DFT results

With PBE+D3(BJ), we obtain for a nanosheet of WSTe (bilayer, 180° twist, S on top of W) a binding energy of the two layers of 0.600 J/m².

Calculations on a nanosheet of BiSbTe3 (bilayer, parallel stacking, Te over Te) with PBE+D3(BJ) yield a binding energy of the two layers of 0.236 J/m².

Calculations on a nanosheet of InTe (2L, θ = 180°, Te-over-hollow registry) with PET-OMat-S+D3(BJ) (machine-learned potential) yield a binding energy of the two layers of 0.314 J/m².

Calculations on a sheet of In2SeS (two layers, turned 180°, Se over S) with PBE+D3(BJ) yield a binding energy of the two layers of 0.183 J/m².

Calculations on a sheet of Ga2SeS (two layers, parallel, S over Ga) with PBE+D3(BJ) yield a binding energy of the two layers of 0.293 J/m².

Calculations on a nanosheet of Bi2Se2Te (bilayer, parallel stacking, Se over Se) with PBE+D3(BJ) yield a binding energy of the two layers of 0.215 J/m².

With DFT (LDA), we obtain for a nanosheet of BiSbSe3 (bilayer, 180° twist, Se on top of Bi) (remark: doubtful: it includes the strain energy of another functional's geometry) a binding energy of the two layers of 0.261 J/m².

Calculations on a nanosheet of GaSe (two stacked monolayers, same orientation, selenium over hollow sites) with revPBE+D3(BJ) yield a binding energy of the two layers of 0.471 J/m².

Calculations on a sheet of SnZnTe2 (two layers, turned 180°, Te over Te) with r²SCAN+D3(BJ) yield a binding energy of the two layers of 0.160 J/m².

With MACE-MPA-0+D3(BJ) (machine-learned potential), we obtain for a sheet of Sb2Te3 (two layers, parallel, Te over Te) a binding energy of the two layers of 0.277 J/m².

With SevenNet-l3i5+D3(BJ) (machine-learned potential), we obtain for a nanosheet of SnO2 (bilayer, 180° twist, O on top of Sn) a binding energy of the two layers of 0.317 J/m².

With DFT (LDA), we obtain for a nanosheet of MoTe2 (180°-twisted bilayer, Te-on-Te stacking) a binding energy of the two layers of 0.111 J/m².

With PBE+D3(BJ), we obtain for a sheet of Sc2SeTe2 (two layers, parallel, Te over Se) a binding energy of the two layers of 0.272 J/m².

With rVV10, we obtain for a nanosheet of GeBi2SeTe3 (double layer, 180° relative rotation, Se over a deeper Te site) a binding energy of the two layers of 0.391 J/m².

With rev-vdW-DF2, we obtain for a nanosheet of GeBiSbS4 (180°-twisted bilayer with S directly above non-interfacial S) a binding energy of the two layers of 0.326 J/m².

Calculations on a nanosheet of HfSSe (bilayer, parallel stacking, S over Se) with DFT (LDA) yield a binding energy of the two layers of 0.100 J/m².